DFT results

ωB97X-D3(BJ) predicts that the gas-phase protolysis Sc(Me-amd)Cp2 + CH3OH → Sc(CH3O)Cp2 + HMe-amd (HMe-amd: N,N'-dimethylacetamidine, Me-amd: N,N'-dimethylacetamidinate) has a Sc-O bond length in the first product (bond formed by the reaction) of 1.90 angstrom, a Mayer bond order of the new Sc-O bond in the first product of 0.91, a q$_{Hirshfeld}$(Sc) in product 1 of 0.49 e, a distance between the newly bonded H and N atoms in the second product of 1.00 angstrom and a H–N Mayer bond order in the second product (new bond) of 0.97.